compound  method  shortest bond from adsorbate C to surface Mo [Å]  shortest bond from adsorbate H to surface Mo [Å]  shortest bond from adsorbate O to surface Mo [Å]  C-H bond length within the adsorbate [Å]  longest C-C bond length within the adsorbate [Å]  C-O bond length within the adsorbate [Å]
adsorbed CH3CH2C(O)CCCHCHCH on Mo(321)  rev-vdW-DF2  2.17  1.98  2.09  1.16  1.53  1.38